DFT results

| Crystal | Symmetry | System | Theory | Result |
|---|---|---|---|---|
| Ni5SnSe2 | I4/mmm | sheet, 2 layers | PBEsol+DMFT | largest long-lived d-shell local moment in the paramagnetic state 0.106 Bohr magnetons; largest equal-time local magnetic moment of any d shell 1.021 Bohr magnetons; quasiparticle mass enhancement 1.425 |
| ZnCu5O8 | I-4m2 | - | PBEsol+DMFT | largest long-lived d-shell local moment in the paramagnetic state 0.844 Bohr magnetons; largest equal-time local magnetic moment of any d shell 1.157 Bohr magnetons |
| Co4IrTi | F-43m | - | PBEsol+DMFT | largest long-lived d-shell local moment in the paramagnetic state 0.610 Bohr magnetons; largest equal-time local magnetic moment of any d shell 1.606 Bohr magnetons |
| WTiSi | Pnma | point defect Mg_Ti, 1 in 8 | PBEsol+DMFT | largest long-lived d-shell local moment in the paramagnetic state 0.089 Bohr magnetons; largest equal-time local magnetic moment of any d shell 1.603 Bohr magnetons |
| AlPt3 | I4/mcm | point defect Mn_Al, 1 in 8 | PBEsol+DMFT | largest long-lived d-shell local moment in the paramagnetic state 4.120 Bohr magnetons; largest equal-time local magnetic moment of any d shell 4.207 Bohr magnetons |
| Ni8Ir2Fe | C2/m | (110) facet, 3.4 Å film | PBEsol+DMFT | largest long-lived d-shell local moment in the paramagnetic state 2.795 Bohr magnetons; largest equal-time local magnetic moment of any d shell 2.920 Bohr magnetons |
| Co7Fe2Si3 | Immm | - | PBEsol+DMFT | largest long-lived d-shell local moment in the paramagnetic state 2.481 Bohr magnetons; largest equal-time local magnetic moment of any d shell 2.701 Bohr magnetons |
| Al2PtCo2IrMn2 | P-4m2 | point defect Zn_Ir, 1 in 4 | PBEsol+DMFT | largest long-lived d-shell local moment in the paramagnetic state 3.546 Bohr magnetons; largest equal-time local magnetic moment of any d shell 3.707 Bohr magnetons |
| Ni2ScSb | P63/mmc | (10-10) facet, 7.2 Å film | PBEsol+DMFT | largest long-lived d-shell local moment in the paramagnetic state 0.103 Bohr magnetons; largest equal-time local magnetic moment of any d shell 0.972 Bohr magnetons; quasiparticle mass enhancement 1.284 |
| NbCrCN | R3m | point defect Sn_Nb, 1 in 7 | PBEsol+DMFT | largest long-lived d-shell local moment in the paramagnetic state 2.192 Bohr magnetons; largest equal-time local magnetic moment of any d shell 2.698 Bohr magnetons |
| Ti4C3O | Cmmm | neutral point defect V_O, 32-atom cell | PBEsol+DMFT | largest long-lived d-shell local moment in the paramagnetic state 0.070 Bohr magnetons; largest equal-time local magnetic moment of any d shell 1.516 Bohr magnetons |
| CaV2O5 | Cmcm | - | PBEsol+DMFT | largest long-lived d-shell local moment in the paramagnetic state 1.015 Bohr magnetons; largest equal-time local magnetic moment of any d shell 1.592 Bohr magnetons |
| cubic MoBaO3 | - | - | PBEsol+DMFT | largest long-lived d-shell local moment in the paramagnetic state 0.493 Bohr magnetons; largest equal-time local magnetic moment of any d shell 1.792 Bohr magnetons |
| Fe3Si4 | C2/m | (010) facet, 5.4 Å film | PBEsol+DMFT | largest long-lived d-shell local moment in the paramagnetic state 1.728 Bohr magnetons; largest equal-time local magnetic moment of any d shell 2.250 Bohr magnetons; quasiparticle mass enhancement 3.318 |
| CoZr5Sb3 | P63/mcm | - | PBEsol+DMFT | largest long-lived d-shell local moment in the paramagnetic state 0.298 Bohr magnetons; largest equal-time local magnetic moment of any d shell 1.483 Bohr magnetons |
| Ga3Fe | P42/mnm | point defect Sc_Ga (2-fold site), 1 in 24 | PBEsol+DMFT | largest long-lived d-shell local moment in the paramagnetic state 0.094 Bohr magnetons; largest equal-time local magnetic moment of any d shell 1.695 Bohr magnetons |
| Pd6CoAl2 | Fmmm | - | PBEsol+DMFT | largest long-lived d-shell local moment in the paramagnetic state 1.889 Bohr magnetons; largest equal-time local magnetic moment of any d shell 1.981 Bohr magnetons |
| Sn2Nb2S7Se | P3m1 | - | PBEsol+DMFT | largest long-lived d-shell local moment in the paramagnetic state 0.249 Bohr magnetons; largest equal-time local magnetic moment of any d shell 1.696 Bohr magnetons |
| GaCrAg2F8 | Cmmm | (010) facet, 11.4 Å film | PBEsol+DMFT | largest long-lived d-shell local moment in the paramagnetic state 2.943 Bohr magnetons; largest equal-time local magnetic moment of any d shell 3.023 Bohr magnetons |
| Al2InNi3 | P4/mmm | - | PBEsol+DMFT | largest long-lived d-shell local moment in the paramagnetic state 0.044 Bohr magnetons; largest equal-time local magnetic moment of any d shell 0.942 Bohr magnetons; quasiparticle mass enhancement 1.173 |
| AlZnCuSc | F-43m | point defect Ti_Sc, 1 in 8 | PBEsol+DMFT | largest long-lived d-shell local moment in the paramagnetic state 0.163 Bohr magnetons; largest equal-time local magnetic moment of any d shell 1.692 Bohr magnetons |
| CrTa2C3 | P-3m1 | - | PBEsol+DMFT | largest long-lived d-shell local moment in the paramagnetic state 1.559 Bohr magnetons; largest equal-time local magnetic moment of any d shell 2.365 Bohr magnetons |
| RuAsP | P2/m | - | PBEsol+DMFT | largest long-lived d-shell local moment in the paramagnetic state 0.057 Bohr magnetons; largest equal-time local magnetic moment of any d shell 1.416 Bohr magnetons |
| ZnFeNb2 | Cmmm | - | PBEsol+DMFT | largest long-lived d-shell local moment in the paramagnetic state 0.601 Bohr magnetons; largest equal-time local magnetic moment of any d shell 1.839 Bohr magnetons; quasiparticle mass enhancement 1.516 |